CaSO4 (P6222) by r²SCAN → high-frequency dielectric constant ε_∞ 2.34, lowest optical phonon frequency at Γ 42 cm-1, maximum zone-center phonon frequency with LO-TO splitting 1231 cm-1 [observed: CaSO4 (anhydrite, Cmcm): electronic permittivity 2.5 (polycrystal, at optical frequencies)]
Na2S2O8 (P-1) by r²SCAN → high-frequency dielectric constant ε_∞ 2.32, minimum optical vibrational frequency 93 cm-1, maximum zone-center phonon frequency with LO-TO splitting 1335 cm-1, ν(Na) for oscillation in unison with its own images 178 cm-1
TlCl (Cmcm) by r²SCAN → high-frequency dielectric constant ε_∞ 4.76 [observed: TlCl (Pm-3m): electronic permittivity 5.1 (square of refractive index)]
WMoO6 (No. 1) by r²SCAN → high-frequency dielectric constant ε_∞ 5.51
HfAs2O7 (R-3) by r²SCAN → high-frequency dielectric constant ε_∞ 2.80, lowest optical phonon frequency at Γ 42 cm-1, maximum zone-center phonon frequency with LO-TO splitting 1076 cm-1
CsPbF3 (R3c) by r²SCAN → high-frequency dielectric constant ε_∞ 2.79, lowest optical phonon frequency at Γ 59 cm-1, maximum zone-center phonon frequency with LO-TO splitting 410 cm-1, mean polar phonon frequency 113 cm-1
SrBi2O3(TeO3) (No. 36) by r²SCAN → high-frequency dielectric constant ε_∞ 4.90, lowest optical phonon frequency at Γ 44 cm-1, maximum zone-center phonon frequency with LO-TO splitting 711 cm-1, mean polar phonon frequency 113 cm-1
CdAlBO4 (No. 82) by r²SCAN → high-frequency dielectric constant ε_∞ 3.07, lowest optical phonon frequency at Γ 132 cm-1, maximum zone-center phonon frequency with LO-TO splitting 1072 cm-1
LiCuF4 (No. 140) by r²SCAN → high-frequency dielectric constant ε_∞ 3.01, minimum optical vibrational frequency 45 cm-1, maximum zone-center phonon frequency with LO-TO splitting 691 cm-1, ν(Li) for oscillation in unison with its own images 206 cm-1
Pb2PoSe (No. 166) by r²SCAN → high-frequency dielectric constant ε_∞ 24.57
Na5Sr4Nb7O24 (R3) by r²SCAN → high-frequency dielectric constant ε_∞ 4.47, lowest optical phonon frequency at Γ -14 cm-1, maximum zone-center phonon frequency with LO-TO splitting 893 cm-1
NaSn2Br5 (No. 15) by r²SCAN → high-frequency dielectric constant ε_∞ 4.83
Ra2PbF6 (No. 139) by r²SCAN → high-frequency dielectric constant ε_∞ 2.58
ScTaS4 (No. 3) by r²SCAN → high-frequency dielectric constant ε_∞ 7.95, minimum optical vibrational frequency 86 cm-1, maximum zone-center phonon frequency with LO-TO splitting 386 cm-1, maximum principal refractive index n_max 3.08, largest principal component of the Born dynamical charge on scandium 5.78 e
BaBeGeO4 (No. 82) by r²SCAN → high-frequency dielectric constant ε_∞ 2.98, lowest optical phonon frequency at Γ 91 cm-1, maximum zone-center phonon frequency with LO-TO splitting 911 cm-1, mean polar phonon frequency 133 cm-1
Na3LiTi2O6 (No. 1) by HSE06 → high-frequency dielectric constant ε_∞ 2.97, lowest optical phonon frequency at Γ 133 cm-1, maximum zone-center phonon frequency with LO-TO splitting 884 cm-1
cadmium diazide (Cd(N3)2) (No. 166) by r²SCAN → high-frequency dielectric constant ε_∞ 3.46, lowest optical phonon frequency at Γ -91 cm-1, maximum zone-center phonon frequency with LO-TO splitting 2306 cm-1
LaBiO2Se (No. 107) by r²SCAN → high-frequency dielectric constant ε_∞ 7.63, lowest optical phonon frequency at Γ 62 cm-1, maximum zone-center phonon frequency with LO-TO splitting 522 cm-1, mean polar phonon frequency 78 cm-1
B-ditantalum pentoxide by HSE06 → high-frequency dielectric constant ε_∞ 4.72, lowest optical phonon frequency at Γ 87 cm-1, maximum zone-center phonon frequency with LO-TO splitting 1007 cm-1 [observed: Ta2O5 (phase not stated): electronic permittivity 4.84 (refractive index squared)]
hexagonal lanthanum trihydroxide by HSE06 → high-frequency dielectric constant ε_∞ 2.99, lowest optical phonon frequency at Γ 110 cm-1, maximum zone-center phonon frequency with LO-TO splitting 3870 cm-1
thallous tungstate (Tl2WO4) (No. 164) by r²SCAN → high-frequency dielectric constant ε_∞ 4.18
RbNaBe2(BO3)2 (No. 164) by HSE06 → high-frequency dielectric constant ε_∞ 2.36, lowest optical phonon frequency at Γ -212 cm-1, maximum zone-center phonon frequency with LO-TO splitting 1499 cm-1
GaAlV2O8 (No. 8) by r²SCAN → high-frequency dielectric constant ε_∞ 4.89, lowest optical phonon frequency at Γ 115 cm-1, maximum zone-center phonon frequency with LO-TO splitting 1067 cm-1, lowest polar phonon frequency 115 cm-1, birefringence Δn at zero frequency 3.42
LiNbWO6 (No. 146) by r²SCAN → high-frequency dielectric constant ε_∞ 5.13, minimum optical vibrational frequency 127 cm-1, maximum zone-center phonon frequency with LO-TO splitting 985 cm-1, width of the negative-permittivity region between 770 and 1250 cm⁻¹ 116 cm-1